Crystal & Case & Theory & Remark & Result \\
\hline
TiN(111), with a full layer of O in the places of the next N, and H on one O in three & etch step *Ti + *OH + HBr(g) → *Ti-Br + H2O(g) (HBr turning OH into H2O), 0.93 nm² cell & r2SCAN+rVV10 & - & product-state length of the new Ti-Br bond 2.65 Å \\
asymmetric 53° grain boundary (-3 -15 1)/(-1 -15 3) in C49 ZrSi2 & - & RPBE & not checked against measurements; a lower structure may exist & γGB 1.17 J m⁻² \\